pseudowollastonite-type SrSiO3, -1.6% equibiaxial strain in (100) / PET-OMAD-S (machine-learned potential) / lowest optical phonon at the zone centre (negative if imaginary): 84.89 cm⁻¹
AlNbO4 (space group P2_1/c, monoclinic) / SevenNet-0 (machine-learned potential) / lowest optical phonon at the zone centre (negative if imaginary): -28.42 cm⁻¹
Ni6AgSb (space group P-6m2, hexagonal), with the lattice vectors of Ni6InSb / DFT (PBEsol) / lowest optical phonon at the zone centre (negative if imaginary): 88.78 cm⁻¹
MoNiAl (space group P-6m2, hexagonal) / DFT (PBEsol) / lowest optical phonon at the zone centre (negative if imaginary): 57.22 cm⁻¹
ZnIn2GeO6 (space group R-3) / DFT (r2SCAN) / lowest optical phonon at the zone centre (negative if imaginary): 113.6 cm⁻¹ / mean lattice thermal conductivity at 300 K: 3.826 W/(m K) / lattice thermal conductivity across the c axis at 300 K: 3.938 W/(m K) / mean lattice thermal conductivity at 300 K with a single isotope of each element: 3.837 W/(m K)
In2Al3PAs4 (space group I-4m2, tetragonal), at 8 GPa / r2SCAN+D3(BJ) / lowest optical phonon at the zone centre (negative if imaginary): 42.77 cm⁻¹ / mean electronic relative permittivity: 8.751 / long-wavelength refractive index (mean over directions): 2.958
Nb3Pb (space group Cmcm, orthorhombic) / DFT (r2SCAN) / lowest optical phonon at the zone centre (negative if imaginary): -131.5 cm⁻¹
tetragonal perovskite SrHfO3 / DFT (PBEsol) / lowest optical phonon at the zone centre (negative if imaginary): -79.48 cm⁻¹ / mean electronic relative permittivity: 4.485 / long-wavelength refractive index (mean over directions): 2.118 / birefringence (extraordinary less ordinary index): 0.034
BaCu2HfS4 (space group I222, orthorhombic) / PET-OMAD-S (machine-learned potential) / lowest optical phonon at the zone centre (negative if imaginary): -43.29 cm⁻¹
Mo2WRu3Ni6 (space group C2/m, monoclinic), -2.4% equibiaxial strain in (001) / DFT (r2SCAN) / lowest optical phonon at the zone centre (negative if imaginary): 91.27 cm⁻¹
V2Sn (space group I4/mmm, tetragonal), -1% equibiaxial strain in (100) / DFT (PBEsol) / lowest optical phonon at the zone centre (negative if imaginary): 183.7 cm⁻¹
HgZn4SSe4 (space group R3m, rhombohedral), -0.5% equibiaxial strain in (10-10) / MACE-MPA-0 (machine-learned potential) / lowest optical phonon at the zone centre (negative if imaginary): 22.42 cm⁻¹
CaLaCu4 (space group Imm2, orthorhombic) / DFT (r2SCAN) / lowest optical phonon at the zone centre (negative if imaginary): 79.55 cm⁻¹
CsCu3SSe (space group P3m1, trigonal) / PET-OMAD-S (machine-learned potential) / lowest optical phonon at the zone centre (negative if imaginary): 55.46 cm⁻¹
SrCuGe3 (space group I4mm, tetragonal) / MACE-MPA-0 (machine-learned potential) / lowest optical phonon at the zone centre (negative if imaginary): 73.34 cm⁻¹
CaBi2O6 (space group P-31m), +0.5% biaxial strain in the (0001) plane / DFT (r2SCAN) / lowest optical phonon at the zone centre (negative if imaginary): 74.63 cm⁻¹
Li2MgGeS2Se2 (space group C2, monoclinic) / PET-OMAD-S (machine-learned potential) / lowest optical phonon at the zone centre (negative if imaginary): 74.69 cm⁻¹
Sn2SiC (space group P3m1, trigonal), +1% uniaxial deformation along [0001] / hybrid DFT (HSE06) / lowest optical phonon at the zone centre (negative if imaginary): 63.12 cm⁻¹
BaInGa3 (space group I-4m2, tetragonal), under biaxial strain of +3% in the (001) plane, other dimensions fixed / hybrid DFT (HSE06) / lowest optical phonon at the zone centre (negative if imaginary): 43.34 cm⁻¹
Sn2S2SeTe (space group P3m1, trigonal), with the lattice vectors of Ti2S2SeTe / DFT (LDA) / lowest optical phonon at the zone centre (negative if imaginary): 45.68 cm⁻¹
Ru2CuAl3 (space group Cmmm) / hybrid DFT (HSE06) / lowest optical phonon at the zone centre (negative if imaginary): 148.4 cm⁻¹
antiperovskite La3InO (space group Pm-3m, cubic), +2.25% strain along the [110] axis, no transverse cell relaxation / SevenNet-l3i5 (machine-learned potential) / lowest optical phonon at the zone centre (negative if imaginary): 24.95 cm⁻¹
Rb3YCl6 (space group R-3) / DFT (PBEsol) / lowest optical phonon at the zone centre (negative if imaginary): 51.23 cm⁻¹ / mean electronic relative permittivity: 2.500 / long-wavelength refractive index (mean over directions): 1.581 / birefringence (extraordinary less ordinary index): 0.011
N2Te3O (space group Cc, monoclinic) / r2SCAN+D3(BJ) / lowest optical phonon at the zone centre (negative if imaginary): 46.62 cm⁻¹